crystal & system & theory & remark & result \\
\hline
AlN (aluminium nitride) & Sn(Al), in its lowest form at each charge & HSE06 & not checked against measurements & transition level above the valence band top at a hydrostatic volume change of -1.5% (+1/-1) 4.584 eV; transition level above the valence band top at a hydrostatic volume change of +1.5% (+1/-1) 4.453 eV; transition level above the valence band top at -2% biaxial strain in the (001) plane (+1/-1) 4.722 eV; transition level above the valence band top at +2% biaxial strain in the (001) plane (+1/-1) 4.279 eV; transition level above the valence band top at -1% strain under uniaxial stress along [100] (+1/-1) 4.560 eV; transition level above the valence band top at +1% strain under uniaxial stress along [100] (+1/-1) 4.476 eV \\
4H-carborundum & B(i), in its lowest form at each charge & HSE06 & not checked against measurements & transition level above the valence band top at a hydrostatic volume change of -1.5% (+2/+1) 1.434 eV; transition level above the valence band top at a hydrostatic volume change of +1.5% (+2/+1) 1.440 eV; transition level above the valence band top at -2% biaxial strain in the (001) plane (+2/+1) 1.297 eV; transition level above the valence band top at +2% biaxial strain in the (001) plane (+2/+1) 1.373 eV; transition level above the valence band top at -1% strain under uniaxial stress along [100] (+2/+1) 1.359 eV; transition level above the valence band top at +1% strain under uniaxial stress along [100] (+2/+1) 1.408 eV \\